When ordered Hf0.5Ti0.5N (#123) is calculated with PBEsol, the density of states within about 0.4 eV of the Fermi level is 0.400 states/eV per atom.
When an ultrathin sheet of MoSeTe (#186) (2 layers) is calculated with HSE06, the theoretical band gap is 1.16 eV.
When iodine at the selenium position (ISe) (next to 3 W) in TaWS2Se2 (#156) (1 in 8) is calculated with r2SCAN+rVV10, the substitution energy is 1.30 eV.
When the (110) surface of AlSb (F-43m) is measured, the ionisation energy is 5.22 eV (single crystal, (110) face, 2e+17 carriers per cm³, 300 K, p-type, photoemission threshold). We ran PBE on the (110) face of AlSb (#216) (11.0 Å film) and found that its ionization energy is 4.83 eV.
When the (0001) face of hexagonal close-packed Lu (21.9 Å film) is calculated with r²SCAN, the density of states within about 0.2 eV of the Fermi level is 1.976 states/eV per atom.
When NaZnSb (#129) is calculated with PBEsol, the density of states within about 0.4 eV of the Fermi level is 0.128 states/eV per atom.
When ScGa2Al3N6 (#8) is calculated with PBEsol, the lattice constant a is 11.65 Å, the lattice constant b is 3.195 Å and the lattice constant c is 7.540 Å.
We ran PBE on the (110) face of ordered Zr0.5Ti0.5C (#123) (4.5 Å film) and found that its work function is 3.34 eV.
We ran PBEsol on a neutral magnesium monovacancy (VMg) in beta-MgCl2 (under +1% of biaxial strain in the (0001) plane, 27-atom cell) and found that its net spin moment of the cell is 1.999 μB and its largest spin moment on one atom is 0.293 μB.
When the (11-20) face of Cd3SeTe2 (#156) (6.9 Å film) is calculated with revPBE+D3, the ionization energy is 5.30 eV.
When the (110) face of SnSi2 (#139) (4.7 Å film) is calculated with PBEsol, the surface energy is 0.56 J/m2.
When a neutral carbon monovacancy (VC) (next to 4 Ge) in ordered Ge0.5Si0.5C (#156) (32-atom cell, from the pure elements) is calculated with BLYP (remark: doubtful: it includes the strain energy of another functional's geometry), the defect formation energy is 1.64 eV.
We ran MACE-MPA-0 (machine-learned potential) on a neutral Ti interstitial in TiAs (P63/mmc) (32-atom cell, Ti-rich) (remark: doubtful) and found that its defect formation energy is 1.26 eV.
We ran WC on the (010) face of SrCaNi4As4 (#12) (4.1 Å film) and found that its density of states within about 0.2 eV of the Fermi level is 0.560 states/eV per atom.
We ran optB86b-vdW on the (110) face of bcc Mo (13.4 Å film) and found that its density of states within about 0.2 eV of the Fermi level is 0.843 states/eV per atom.
When the (110) face of TiPdSi (#216) (6.2 Å film) is calculated with PBEsol, the surface energy is 2.24 J/m2.